First-principles data

Task: estimate the DFT-PBEsol result for NaLiGe2Ta2O10 (C2).
Answer: average distance between Na and its 7 nearest neighbours 2.571 Å and average distance between Li and its 7 nearest neighbours 2.479 Å